DFT results

hybrid DFT (HSE06) predicts that a neutral As vacancy (site 2 of 4) in Ga2Al5BAs8 (Fmm2) (32-atom cell) (remark: doubtful: a hybrid seldom loses a moment, so this one has probably kept a false state from its start) has a calculated widest gap in the density of states around E_F of 1.073 eV, a calculated E_gap (HOMO-LUMO) of 0.000 eV, a M_tot per cell of 0.001 Bohr magnetons and a maximum local spin moment of 0.002 Bohr magnetons. DFT (PBEsol) predicts that a substitutional hafnium impurity at the tantalum site in TaNbRu₆ (I4/mmm, No. 139) (substitution level 1/4) (remark: doubtful: it relaxed to a cell whose proportions differ from the given one's by over 8%) has a substitutional energy of 0.05 eV. PET-MAD-S 1.6+D3(BJ) (machine-learned potential) gives Cd₂SiGePAs₃ (P1, No. 1) a bulk modulus K of 68 GPa. hybrid DFT (HSE06) gives the (11-20) surface of BaSrPdAl (R3m) (8.8 Å film) a calculated band gap of 0.00 eV. DFT (r2SCAN) predicts that Sc₃CoAg₂ (Cmmm, No. 65) has a unit-cell edge length a of 4.631 Å, a b of 13.82 Å, a unit-cell parameter c of 6.836 Å, a ρ_calc of 6.218 g/cm^3, a mean nearest-neighbour (NN) spacing of 2.772 Å and a separation of the closest pair of atoms of 2.675 Å. PBEsol+DMFT gives CoFe (P-6m2, No. 187) a long-time d-shell moment in the paramagnet (maximum over sites) of 0.663 Bohr magnetons, a maximum short-time (τ = 0) d-shell moment of 1.943 Bohr magnetons and a quasiparticle mass renormalization of 1.743. DFT (r2SCAN) gives a slab model of the (001) surface of Pt₂NiCu₃ (roughly 11 angstroms thick, using the ordered phase's crystallographic axes, outermost copper atoms replaced by iron) a magnetic moment per atom of 0.78 μ_B/atom. r2SCAN+D3(BJ) gives a neutral tungsten-on-vanadium antisite defect (5-fold site) in W₂V₂S₅Te₃ (Pm, No. 6) (24-atom supercell, elemental reference states) a formation energy of 0.39 eV. r2SCAN+rVV10 gives a substitutional tungsten impurity at the hafnium site in hafnium tritelluride (HfTe₃) (P2₁/m, No. 11) (substitution level 1/8) a unit-cell edge length a of 5.874 Å, a b of 3.879 Å, a unit-cell parameter c of 10.17 Å, an average nearest-neighbor distance at the 8-coordinate dopant site of 2.894 Å and a relative change in volume per atom of -1.103 %. HSE06+D3(BJ) gives a neutral Hf interstitial in Hf2NbS3Te3 (P3m1) (36-atom cell, from the pure elements) (remark: doubtful: it includes the strain energy of another functional's geometry) a formation energy of -2.56 eV. HISS predicts that a substitutional iron impurity at the zinc site in wurtzite zinc(II) selenide (P6₃mc, No. 186) (Fe doping level: 12.5%) has a calculated widest gap in the density of states around E_F of 2.804 eV, a calculated E_gap (HOMO-LUMO) of 2.804 eV, a M_tot per cell of 4 Bohr magnetons and a maximum local spin moment of 3.638 Bohr magnetons. In the lab, undoped ZnSe (wurtzite, P63mc) shows a band gap of 2.8 eV (300 K, direct). DFT (r2SCAN) predicts that Ni substituting for In in InN (F-43m) (1 in 16) has a unit-cell edge length a of 4.964 Å, an average nearest-neighbor distance at the 4-coordinate dopant site of 1.970 Å and a relative change in volume per atom of -2.105 %.